crystal	theory	remark	energy per unit area to cleave the defect-free crystal along the boundary planes [J/m2]
(21-34) twin boundary in hcp titanium	r2SCAN	not checked against measurements	4.21